Simulation summary

Crystal	Space group	System	Theory	Remark	Result
c-BN	-	silicon replacing boron (SiB), charge -1, atom: N with 3 B at 1.51 to 1.57 Å and 1 Si at 1.69 Å, 1.7 Å from the defect	HSE06 ΔSCF on r2SCAN geometries	such values missed their lab check	core-level N 1s binding-energy shift (relative to the perfect crystal) -0.79 eV
a-InGaZnO4 with an OH site density of 6.9 sites/nm²	-	Mo(CO)6 adsorbed, 1.16 nm² periodic slab, gas held at 10 Pa	transition-state theory on optB88-vdW//r2SCAN+rVV10	not checked against measurements; one patch of a glass that a learned potential made; the slab has a lower form	log10 of the equilibrium fractional coverage by the intact molecule, ignoring reactions (250 °C) -5.2
bare monoclinic HfO2(001)	-	ordered monolayer of the alcohol C4H10O (R-OH → RO* + H*, R = butyl, H* on a surface anion), 2.53 molecules per nm², 2 per cell	optB88-vdW on rev-vdW-DF2 geometries	not checked against measurements	reaction energy per molecule (from the uncoated surface and the gas, negative if favourable) -2.61 eV
the gas-phase dissociative electron attachment e⁻ + SiF2BrI → SiF2I⁻ + Br	-	-	ωB97M-V//ωB97X-D3(BJ)	not checked against measurements	thermochemical threshold energy at 0 K 0.99 eV
V_O in Pt(111)/a-ZrO2/Pt(111)	-	2.1 Å from the terminating plane of the electrode at interface 2, local bonding 1 Pt + 3 Zr, density per area 9.9×10¹³ cm⁻²	HSE06	one site in one model; run without spin	number of Bader electrons that the electrode gains from the defect 0.98
SiCl3 + H2 abstraction channel of the gas-phase H + SiHCl3 reaction	-	-	ωB97M-V//ωB97X-D3(BJ)	this method missed its lab check on activation energies	activation enthalpy at 298 K (from separated reactants, doublet path) 14.4 kJ/mol
Ru_S defect in a free-standing 2H-WS2 monolayer	-	-	HSE06	such sites, shapes and spins missed their lab check	net spin moment (charge +1) 3 μB; distance from the Ru atom to its nearest neighbour, W (charge +1) 2.66 Å; Bader charge of the Ru atom (charge +1) 0.25 e; net spin moment (charge 0) 2 μB; distance from the Ru atom to its nearest neighbour, W (charge 0) 2.65 Å; Bader charge of the Ru atom (charge 0) 0.05 e
HfSiO4	I41/amd	P on Si's site next to a vacancy of O, in its lowest form at each charge	HSE06	a charge isn't stable at this strain; not checked against measurements	change in formation energy at +2% biaxial strain in the (001) plane (charge -1, Fermi level at the valence band top) -84 meV
a-Si3N4 surface bearing 4.3 NH2 groups and 4.3 NH groups per nm²	-	reaction [C4H10N]H* + HfCp(NMe2)3 → [C4H10N]Hf(C5H5)(NMe2)2* + HNMe2 (HfCp(NMe2)3 = (cyclopentadienyl)tris(dimethylamido)hafnium) at a full inhibitor layer of butylamine (bound by BuNH2 → C4H11N*; 1.7 per nm²), 1.16 nm² of surface per supercell	ωB97M-V//r2SCAN+rVV10	not checked against measurements; a product has no bond to the surface, and might desorb; its edge-sharing tetrahedra may be unusually reactive; one patch of a glass that a learned potential made; other bonds change too; the slab has a lower form	reaction energy (from the separated reactants to the adsorbed products) -0.96 eV; reaction energy (from the separated reactants to the separated products) -0.47 eV
the gas-phase dissociative ionization e⁻ + RhHF2 → RhHF + F⁺ + 2 e⁻	-	-	CCSD(T)//ωB97X-D3(BJ)	not checked against measurements	thermochemical threshold energy at 0 K 21.29 eV
Al3Sc	-	(112) surface, L12 structure, unreconstructed, vicinal to (111), second lowest-energy edge termination in PBEsol at midway chemical potentials, whose least coordinated atom is Al with 7 neighbours, with 0.33 fewer Sc atoms per period than the crystal and its terraces would have	LDA on rescaled PBEsol geometries	not checked against measurements	surface energy (chemical potentials midway between the pure elements' limits) 1.7 J/m²
rock-salt HfN	No. 225	r²SCAN geometry	HSE06 + Boltzmann transport with a constant mean free path	not checked against measurements	transverse orbital magnetoresistance Δρ/ρ (averaged over three axes, with field times mean free path at 100 T nm) 0.48 %; transverse orbital magnetoresistance Δρ/ρ (averaged over three axes, with field times mean free path at 1000 T nm) 8.1 %; longitudinal orbital magnetoresistance Δρ/ρ (averaged over three axes, with field times mean free path at 100 T nm) 0.28 %; longitudinal orbital magnetoresistance Δρ/ρ (averaged over three axes, with field times mean free path at 1000 T nm) 2.7 %
polar orthorhombic (Pca21) Hf0.5Zr0.5O2 with Ce on 6.25% of the cation sites	-	stress-free, one quasi-random Hf15Zr15Ce2O64 cell, uniform polarization reversal with the polar and spacer layers swapping roles	HSE06 on r2SCAN+rVV10 geometries	another path to the same state is lower	calculated band gap (at the transition state) 4.2 eV
(Lu, Ta) co-doped monoclinic Hf0.5Zr0.5O2 (P21/c) with 12.5% Lu and 12.5% Ta on the cation sites	-	zero pressure, one Hf12Zr12Lu4Ta4O64 SQS	r2SCAN+rVV10	-	effective coordination number of Ta 6.5; mean bond length of Ta 2.043 Å; effective coordination number of O 3.4; mean bond length of O 2.128 Å
Ti(cyclo[CCHCHCHCH])Cp adsorbed on Si-terminated C49-TiSi2(021) (axes a < c < b)	-	-	optB88-vdW//rev-vdW-DF2	the same calculation in rev-vdW-DF2 missed its lab check	formation energy (against Ti(s), CH4(g) and H2(g)) 8.01 eV
an adatom of Ta on free-standing monolayer 2H-WSe2	-	-	r2SCAN+rVV10	the same atoms are lower as another defect; such values missed their lab check	transition level above valence band (+1/0) 0.74 eV; transition level below conduction band (+1/0) 0.96 eV; transition level relative to the vacuum level (+1/0) -4.61 eV; transition level above valence band (0/-1) 1.51 eV; transition level below conduction band (0/-1) 0.19 eV; transition level relative to the vacuum level (0/-1) -3.83 eV
layered hexagonal (held flat) Al0.67Sc0.33N with compensating vacancies on 4.17% of the cation sites and compensating vacancies on 4.17% of the N sites	-	zero pressure, one Al30Sc16N46 SQS	LDA	-	lattice constant a 3.417 Å; lattice constant c 4.222 Å
Co(CO)3(NO)/a-SiO2 with 4.1 surface OH groups per nm²	-	molecular adsorbate, areal density 0.69 nm⁻²	ωB97M-V//r2SCAN+rVV10	the same calculation in r2SCAN+rVV10 missed its lab check; one small patch, and a learned potential made the glass; the surface is metastable, as it has a lower form	adsorption energy (negative if bound) -0.71 eV
CH3CHCHCCH(ads) → CH3CCHCCH(ads) + H(ads) on the Mo(321) surface	-	-	rev-vdW-DF2	not checked against measurements	reaction energy (each species adsorbed separately) -0.64 eV
amorphous ternary oxide containing indium and gallium in a mole ratio of 2 to 1	-	Ga atom (bonded to 5 O at 1.90 to 2.04 Å), undefected host, quenched structure no. 2	r2SCAN with semicore states	such values missed their lab check; a learned potential made the glass	quadrupole coupling C_Q of ⁷¹Ga 21.0 MHz
transition state of the gas-phase reaction Si(CH3)3(NHSi(CH3)3) + C6H5OH → Si(CH3)3(OC6H5) + Si(CH3)3(NH2)	-	singlet path; second reactant: a molecular model of a phenolic hydroxyl; surface modeled: an oxidised carbon mask, or a resist	ωB97X-D3(BJ)	-	magnitude of the imaginary frequency 126 cm-1; total Hirshfeld charge on the first reactant's atoms 0.32 e
am-Ga2O3	-	O atom (of a hydroxyl; neighbours Ga at 1.92 Å (which has 4 O), Ga at 2.06 Å (5 O); H at 0.981 Å; 0.98 Å from the defect) at interstitial H (charge -1; as a hydroxyl; nearest metals Ga at 2.4 Å, Ga at 2.5 Å, Ga at 2.5 Å, Ga at 2.6 Å and Ga at 2.9 Å)	HSE06 on r2SCAN geometries	such values missed their lab check; a learned potential made the glass; metals trap two of the electrons, and in HSE06 such forms are almost never as stable as charge +1	quadrupole coupling C_Q of ¹⁷O 6.36 MHz; field-gradient asymmetry η 0.73
clean α-Al2O3(0001) surface	-	surface Al atom (bonded to 3 O, and to I of the adsorbate; 0.5 Å above the adsorbate-free surface's top heavy atom) beside reacted TiI4 (split into I3Ti (on Al and O) and I (on Al)), at a coverage of 0.73/nm²	HSE06 ΔSCF on r2SCAN+rVV10 geometries	its lab check passed, but had no case like this; other products may be lower	core-level Al 2p3/2 binding-energy shift (relative to the substrate's own line) -0.88 eV
one Ti atom on free-standing monolayer GaS with one S vacancy in the upper face	-	-	HSE06+rVV10 on r2SCAN+rVV10 geometries	the same calculation in r2SCAN+rVV10 missed its lab check	energy relative to the free atom (at the transition state for passing through) -2.15 eV; energy relative to an adatom on the pristine sheet (at the transition state for passing through) -1.01 eV